Calculated properties

DFT (r2SCAN) gives a vanadium-on-Ti substitution in δ′-dititanium nitride (x_V = 25%) an average DOS within approximately ±0.4 eV of the Fermi level of 0.532 states/eV per atom. DFT (PBEsol) predicts that a neutral Co vacancy (14-fold site) in Ru2Co2PtAl5 (P4mm) (40-atom cell, from the pure elements) has a defect formation enthalpy ΔHf of 1.3 eV. AM05 gives ordered TaMo0.5W0.5SiC3 (#8) (remark: doubtful: it includes the strain energy of another functional's geometry) an enthalpy of mixing ΔH_mix from the P3m1 end members TaMoSiC3 and TaWSiC3 of -1.742 meV atom⁻¹. DFT (r2SCAN) gives K2Pd2CoS4 (#69) a volume of 23 Å³ per atom.